We ran r2SCAN on trigonal MgNi$_{2}$In$_{2}$ (P$\bar{3}$m1) and found that its mean atomic volume is 17.1 Å3/atom.

When trigonal Cs$_{4}$Au$_{6}$S$_{5}$ (P31m) is calculated with r²SCAN+rVV10, the formation energy relative to the convex hull is 0.0 meV/atom, the cohesion energy is 3.50 eV/atom, the crystal density is 6.59 g cm⁻³ and the heat of formation with spin-orbit effects included is -0.729 eV/atom.

We ran r2SCAN on tetragonal Ca$_{3}$Ag$_{2}$Zn (P4/mmm) and found that its R at λ = 450 nm is 45 %, its R at λ = 550 nm is 57 %, its R at λ = 633 nm is 68 % and its R at λ = 650 nm is 68 %.

When triclinic Sr$_{6}$Cr$_{2}$RuO$_{12}$ (P$\bar{1}$) is calculated with r²SCAN+U shifted to the HSE06 gap, the calculated optical absorption onset relative to E$_{g}$ is 0.11 eV, the threshold energy for direct absorption of 10 per micrometer is 0.82 eV, the direct absorption coefficient at 589 nm is 11 per μm and the theoretical maximum power conversion efficiency of a 0.5 μm thick solar cell from direct absorption is 14.4 %.

When LaPdCuAl (R3m) is calculated with r2SCAN, the formation energy from the elements is -0.61 eV/atom.

We ran r²SCAN+U on monoclinic BiZnFeO$_{5}$ (P2$_{1}$/c) and found that its VB1–VB2 splitting in the spin channel of the VBM is 0.18 eV.

We ran r2SCAN on cubic La$_{4}$MgPt (F$\bar{4}$3m) and found that its DOS at the Fermi level (SOC included) is 0.97 per eV per atom and its E$_{coh}$ (SOC) is 4.23 eV/atom.

When orthorhombic LaZn$_{7}$ (Immm) is calculated with r2SCAN, the DOS(E$_{F}$) is 0.34 per eV per atom.